Simulation summary

WF6 adsorbed on amorphous HfO2 with 6.7 OH per nm², coverage 0.84 per nm², intact | r2SCAN+rVV10 (remark: not checked against measurements; partly dissociated, with a bond stretched by over 18%; one small patch, and a learned potential made the glass; a bond of the surface opens) | adsorption energy, negative when adsorption is favourable -1.95 eV
SiI3CH2CHCH2 on the Si-terminated (111) surface of CoSi2 | RPBE//rev-vdW-DF2 (remark: the same calculation in rev-vdW-DF2 missed its lab check) | surface binding energy of the adsorbate, E_b (negative if bound) 0.40 eV | energy of formation from CH4(g), SiH4(g), HI(g) and H2(g) 1.88 eV
benzaldehyde adsorbed on amorphous SiO2 with 4.1 F per nm², molecularly adsorbed at 0.69 per nm² | ωB97M-V//r2SCAN+rVV10 (remark: not checked against measurements; one small patch, and a learned potential made the glass; the surface is metastable, as it has a lower form) | adsorption energy, negative when adsorption is favourable -0.88 eV
NH3 adsorbed on Mo(110) already carrying 2.7 N(CH3)2 adsorbates per square nanometre, supercell area of 1.12 nm² | rev-vdW-DF2 (remark: this method missed its lab check on clean surfaces) | surface binding energy of the adsorbate, E_b (negative if bound) -0.86 eV | change in adsorption energy relative to the clean surface (positive = weaker binding) 0.25 eV
EtSH adsorbed on TiN(111), with a full layer of O in the places of the next N, molecularly adsorbed at 1.08 per nm² | r2SCAN+rVV10 (remark: not checked against measurements; an idealized termination) | adsorption energy, negative when adsorption is favourable -0.46 eV
Ge2H6 on hydroxylated α-Al2O3(0001) with 15.3 bridging OH per nm², molecularly adsorbed at 0.73 per nm² | rev-vdW-DF2//r2SCAN+rVV10 (remark: not checked against measurements) | adsorption energy, negative when adsorption is favourable -0.36 eV
Rh(acac)3 adsorbed on Rh(111) precovered with 0.6 acac per nm², 1.57 nm² cell, acac: acetylacetonate | r2SCAN+rVV10//rev-vdW-DF2 (remark: the same calculation in rev-vdW-DF2 missed its lab check on clean surfaces; the slab's lower magnetic state isn't used) | surface binding energy of the adsorbate, E_b (negative if bound) -3.33 eV | change in adsorption energy relative to the clean surface (positive = weaker binding) -0.06 eV
CpH adsorbed on Al-terminated Al3Ti(110) | RPBE//rev-vdW-DF2 (remark: the same calculation in rev-vdW-DF2 missed its lab check) | surface binding energy of the adsorbate, E_b (negative if bound) 0.01 eV | E_f (vs. CH4(g), H2(g)) 6.51 eV
NH2 on pristine hexagonal wurtzite ZnO(10-10), molecularly adsorbed at 0.75 per nm² | r2SCAN+rVV10 (remark: not checked against measurements; a self-trapped state could be lower; the gap nearly closes, so it's sensitive to the cell and method) | adsorption energy, negative when adsorption is favourable -1.44 eV
HNMe2 adsorbed on Si(100)-(2×1), with one OH and one H on each dimer, and every OH on the same side of the row, molecularly adsorbed at 0.85 per nm² | rev-vdW-DF2//r2SCAN+rVV10 (remark: not checked against measurements) | adsorption energy, negative when adsorption is favourable -0.84 eV
SiH(NMe2)3 adsorbed on bare anatase TiO2(101), coverage 0.86 per nm², intact | r2SCAN+rVV10 (remark: not checked against measurements; at best metastable, as a reacted form is lower in r2SCAN+rVV10) | adsorption energy, negative when adsorption is favourable -1.49 eV
AlCl3 adsorbed on the hydroxylated (110) surface of rutile SnO2 carrying 4.7 terminal and 4.7 bridging OH per nm², molecularly adsorbed at 0.78 per nm² | RPA+rSE@PBEsol//r2SCAN+rVV10 (remark: not checked against measurements; depends on the slab's thickness; counts from the monomer, though the vapour can be largely dimers; a bond of the surface opens) | adsorption energy, negative when adsorption is favourable -2.08 eV
SF6 on a β-Si3N4(0001) substrate with NH2 and NH areal densities of 6.0 and 6.0 nm⁻², respectively, molecularly adsorbed at 0.67 per nm² | r2SCAN+rVV10 (remark: not checked against measurements) | adsorption energy, negative when adsorption is favourable -0.26 eV
adsorbed SiF3N(CH3)2 on Si–Ti-terminated C54-TiSi2(131) (lattice constants ordered a < b < c) | r2SCAN+rVV10//rev-vdW-DF2 (remark: the same calculation in rev-vdW-DF2 missed its lab check) | surface binding energy of the adsorbate, E_b (negative if bound) -1.22 eV | ΔE_form against gas-phase CH4, NH3, SiH4, HF and H2 -3.87 eV
CH2CO* on Ru(10-15) | RPBE//rev-vdW-DF2 (remark: the same calculation in rev-vdW-DF2 missed its lab check) | surface binding energy of the adsorbate, E_b (negative if bound) -1.27 eV | E_form (ref. CH4(g), H2O(g), H2(g)) 2.68 eV
MoCl3 on Si-terminated tetragonal MoSi2(112) | rev-vdW-DF2 (remark: this method missed its lab check; some starts fell apart, so it may be short-lived) | surface binding energy of the adsorbate, E_b (negative if bound) -4.87 eV | E_form (ref. Mo(s), HCl(g), H2(g)) -3.78 eV
SiCl2 adsorbed on Co/Si-terminated CoSi(100) | RPBE//rev-vdW-DF2 (remark: the same calculation in rev-vdW-DF2 missed its lab check) | surface binding energy of the adsorbate, E_b (negative if bound) -1.55 eV | E_form (ref. HCl(g), SiH4(g), H2(g)) -1.64 eV